W-for-Al substitution at the coincidence-type interphase boundary between (110)-oriented NiAl and (0001)-oriented Ru, solute coverage 1 atom per 0.93 nm², 8:15 coincidence cell, 30° rotation, Ru strained -0.2% and -2.2% | r²SCAN (remark: not checked against measurements; an idealized interface, with no sites tried inside the Ru; the conductor would break within itself first) | substitutional-solute segregation energy to the NiAl fracture surface from bulk NiAl (negative for favorable segregation): -0.33 eV